When Ba$_{6}$RhN$_{2}$I$_{3}$ in C2/m is calculated with r2SCAN+rVV10, the V$_{zz}$(Rh) is -2.61 ×10²¹ V/m², the rhodium electric field gradient (EFG) asymmetry parameter is 0.03, the V$_{zz}$(N) is 0.93 ×10²¹ V/m², the nitrogen electric field gradient (EFG) asymmetry parameter is 0.04, the N quadrupolar coupling magnitude is 0.460 MHz and the maximum nitrogen nuclear quadrupole resonance (NQR) frequency is 0.349 MHz.
We ran r²SCAN on Mg$_{8}$AuSn$_{2}$ in Immm and found that its V$_{zz}$(Sn) is -1.84 ×10²¹ V/m² and its tin electric field gradient (EFG) asymmetry parameter is 0.81.
We ran r²SCAN on Hf$_{2}$V$_{3}$Si$_{4}$ in P2$_{1}$/c and found that its V$_{zz}$(Hf) is -4.22 ×10²¹ V/m², its hafnium electric field gradient (EFG) asymmetry parameter is 0.60, its Hf quadrupolar coupling magnitude is 344 MHz and its maximum hafnium nuclear quadrupole resonance (NQR) frequency is 70.9 MHz.
We ran r²SCAN on CaTi$_{2}$O$_{5}$ in Pbam and found that its V$_{zz}$(Ca) is -1.58 ×10²¹ V/m², its calcium electric field gradient (EFG) asymmetry parameter is 0.46, its Ca quadrupolar coupling magnitude is 1.56 MHz and its maximum calcium nuclear quadrupole resonance (NQR) frequency is 0.327 MHz.
We ran r2SCAN+U on pyroxene CaMnGe$_{2}$O$_{6}$ and found that its V$_{zz}$(Ca) is -3.10 ×10²¹ V/m², its calcium electric field gradient (EFG) asymmetry parameter is 0.78, its Ca quadrupolar coupling magnitude is 3.06 MHz, its maximum calcium nuclear quadrupole resonance (NQR) frequency is 0.612 MHz, its V$_{zz}$(Mn) is 0.62 ×10²¹ V/m² and its manganese electric field gradient (EFG) asymmetry parameter is 0.03.
We ran r²SCAN on BaIrZnAl$_{2}$ in P4/mmm and found that its V$_{zz}$(Ba) is 0.36 ×10²¹ V/m², its barium electric field gradient (EFG) asymmetry parameter is 0.00, its Ba quadrupolar coupling magnitude is 2.03 MHz, its maximum barium nuclear quadrupole resonance (NQR) frequency is 1.02 MHz, its V$_{zz}$(Zn) is -15.7 ×10²¹ V/m² and its zinc electric field gradient (EFG) asymmetry parameter is 0.00.
We ran r²SCAN on Mg$_{2}$IrCu$_{3}$ in R-3m and found that its V$_{zz}$(Mg) is 1.49 ×10²¹ V/m², its magnesium electric field gradient (EFG) asymmetry parameter is 0.00, its Mg quadrupolar coupling magnitude is 7.18 MHz, its maximum magnesium nuclear quadrupole resonance (NQR) frequency is 2.15 MHz, its V$_{zz}$(Cu) is -8.45 ×10²¹ V/m² and its copper electric field gradient (EFG) asymmetry parameter is 0.21.
When ordered BaPd$_{3}$Sb$_{0.5}$P$_{0.5}$ in R-3m is calculated with r²SCAN, the V$_{zz}$(Ba) is -1.13 ×10²¹ V/m², the barium electric field gradient (EFG) asymmetry parameter is 0.00, the Ba quadrupolar coupling magnitude is 6.46 MHz, the maximum barium nuclear quadrupole resonance (NQR) frequency is 3.23 MHz, the V$_{zz}$(Sb) is -6.78 ×10²¹ V/m² and the antimony electric field gradient (EFG) asymmetry parameter is 0.00.
We ran r2SCAN+rVV10 on Ag$_{3}$(AsF$_{6}$)I$_{2}$ in C2/m and found that its V$_{zz}$(As) is -0.73 ×10²¹ V/m², its arsenic electric field gradient (EFG) asymmetry parameter is 0.89, its As quadrupolar coupling magnitude is 5.51 MHz, its maximum arsenic nuclear quadrupole resonance (NQR) frequency is 3.09 MHz, its V$_{zz}$(I) is 20.9 ×10²¹ V/m² and its iodine electric field gradient (EFG) asymmetry parameter is 0.16.
We ran r²SCAN on lithium thioantimonate (Li$_{3}$SbS$_{4}$) in Pmn2$_{1}$ and found that its V$_{zz}$(Sb) is 0.77 ×10²¹ V/m², its antimony electric field gradient (EFG) asymmetry parameter is 0.15, its Sb quadrupolar coupling magnitude is 10.2 MHz and its maximum antimony nuclear quadrupole resonance (NQR) frequency is 3.03 MHz.
We ran r²SCAN on Ca$_{4}$LaAg$_{5}$ in P4/mmm and found that its V$_{zz}$(La) is -6.80 ×10²¹ V/m², its lanthanum electric field gradient (EFG) asymmetry parameter is 0.00, its La quadrupolar coupling magnitude is 33.9 MHz and its maximum lanthanum nuclear quadrupole resonance (NQR) frequency is 7.25 MHz.
We ran r²SCAN on SrPtP in P-6m2 and found that its V$_{zz}$(Sr) is -3.91 ×10²¹ V/m², its strontium electric field gradient (EFG) asymmetry parameter is 0.00, its Sr quadrupolar coupling magnitude is 28.9 MHz, its maximum strontium nuclear quadrupole resonance (NQR) frequency is 4.81 MHz, its V$_{zz}$(P) is -3.43 ×10²¹ V/m² and its phosphorus electric field gradient (EFG) asymmetry parameter is 0.00.
When Ca$_{2}$MgAl$_{2}$Si$_{3}$O$_{12}$ in P1 is calculated with r²SCAN, the V$_{zz}$(Mg) is -0.40 ×10²¹ V/m², the magnesium electric field gradient (EFG) asymmetry parameter is 0.46, the Mg quadrupolar coupling magnitude is 1.92 MHz and the maximum magnesium nuclear quadrupole resonance (NQR) frequency is 0.555 MHz.
When CdC12N2H10Br2 in P-1 is calculated with r2SCAN+rVV10, the V$_{zz}$(N) is -6.79 ×10²¹ V/m², the nitrogen electric field gradient (EFG) asymmetry parameter is 0.18, the N quadrupolar coupling magnitude is 3.35 MHz, the maximum nitrogen nuclear quadrupole resonance (NQR) frequency is 2.67 MHz, the V$_{zz}$(Cd) is -7.08 ×10²¹ V/m² and the cadmium electric field gradient (EFG) asymmetry parameter is 0.47.
We ran r²SCAN on MnFe$_{4}$ in Fmmm and found that its V$_{zz}$(Mn) is 1.79 ×10²¹ V/m², its manganese electric field gradient (EFG) asymmetry parameter is 0.31, its Mn quadrupolar coupling magnitude is 14.3 MHz and its maximum manganese nuclear quadrupole resonance (NQR) frequency is 4.21 MHz.
We ran r²SCAN on CsIn(CO$_{3}$)$_{2}$ in R-3 and found that its V$_{zz}$(Cs) is -18.0 ×10²¹ V/m², its cesium electric field gradient (EFG) asymmetry parameter is 0.00, its Cs quadrupolar coupling magnitude is 1.50 MHz, its maximum cesium nuclear quadrupole resonance (NQR) frequency is 0.321 MHz, its V$_{zz}$(In) is 1.86 ×10²¹ V/m² and its indium electric field gradient (EFG) asymmetry parameter is 0.00.